Computed values

Compound	Symmetry	System	Method	Remark	Result
Al5PAs3Sb	Cm, No. 8	(010) face, 4.1 Å thick layer	r2SCAN+D3(BJ)	-	theoretical smallest valence-to-conduction band gap at the same k-point 2.271 eV
TiPdGe	P-62m	(10-10) surface, 9.6 Å film	DFT (PBE)	-	mean nearest-neighbour distance 2.568 Å; z_max − z_min of the slab's atomic positions 8.283 Å; minimum atomic pair distance r_min 2.452 Å
B2 IrAl	Pm-3m	neutral Al-on-Ir antisite, 64-atom cell, Al-rich	DFT (PBE)	doubtful: it includes the strain energy of another functional's geometry	defect formation energy 0.27 eV
alpha-Si3N4	P31c, No. 159	neutral silicon vacancy (site 2 of 2), supercell of 28 atoms, under nitrogen-rich conditions	PBEsol+D3	-	defect formation energy 8.40 eV
Sr5Ca3	I4/mmm	-	r2SCAN+D4	-	average DOS within approximately ±0.4 eV of the Fermi level 1.177 states/eV per atom
Al2InScO6	R3, No. 146	neutral indium vacancy, 40 atoms per supercell, pure elements as reference	PET-OMat-S (machine-learned potential)	-	defect formation energy 7.51 eV
ZrHfCN	P3m1, No. 156	-	PET-MAD-S 1.6 (machine-learned potential)	-	E_form -1.43 eV/atom
LiSi2N3	Cmc2_1, No. 36	(110) face, 4.6 Å thick layer	WC	-	theoretical smallest valence-to-conduction band gap at the same k-point 3.511 eV